Simulation summary

With r2SCANh, we obtain for NiLuSi3 (Cmmm) a lattice constant a of 3.874 Å, a lattice constant b of 20.708 Å and a lattice constant c of 3.878 Å. With DFT (PBE), we obtain for PbAg7P3S12 (P21/c) (remark: it relaxed far from the starting structure) a lattice constant a of 10.998 Å, a lattice constant b of 10.141 Å, a lattice constant c of 21.764 Å and a cell angle β of 119.51 degrees.